crystal	symmetry	system	functional	remark	result
orthorhombic MgAlAsTe	Pca21	-	DFT-HSE06	-	computed lowest direct bandgap 2.81 eV; computed band gap including spin-orbit coupling 2.63 eV
tetragonal RuPdZnTe	P-4m2	-	DFT-r2SCAN	-	G-modulus 23 GPa; elastic modulus 58 GPa
trigonal SrSnF6(11-20) slab	P-31c	against: CdTe	band alignment (HSE06, as a correction to r2SCAN+rVV10)	about 0.5 eV more on a face of like energy	HSE06 conduction band offset relative to CdTe for the most stable surface 0.21 eV; lowest carrier injection barrier from CdTe calculated with the HSE06 hybrid functional 0.21 eV
tetragonal GeSiO4	I-4	-	DFT-r2SCAN	-	total magnetic moment per atom 0.0 μB per atom
orthorhombic Ti12V2Mo2N15	Immm	-	DFT-r2SCAN	-	mean atomic volume 10 Å3/atom
chalcopyrite copper gallium selenide(101) slab	-	-	DFT-r2SCAN	-	specific surface energy 0.5 J m-2
cubic Nb3Co2Si	Fd-3m	-	DFT-r2SCAN	-	mass density 8.16 g/cm3; cohesive energy E_c 5.91 eV/atom; Fermi-level density of states 0.748 per eV per atom
trigonal Cs3RbSc12Hf8N24	P-3m1	-	DFT-r2SCAN	-	mean atomic volume 13 Å3/atom
cubic Zr6Ta2C7	Fm-3m	-	DFT-r2SCAN	-	total magnetic moment per atom 0.0 μB per atom
TmAlO3 perovskite	-	-	DFT-HSE06	-	ΔH_f -3.5 eV/atom
Sr2Si3O8	P21/c	-	DFT-HSE06	-	computed lowest direct bandgap 6.29 eV; computed band gap including spin-orbit coupling 6.29 eV; mass density 3.46 g/cm3; decomposition energy ΔE_d (compound minus competing phases) 23 meV atom⁻¹
rhombohedral CeGdSb2	R-3m	-	DFT-r2SCAN	-	computed band-gap energy 0.0 eV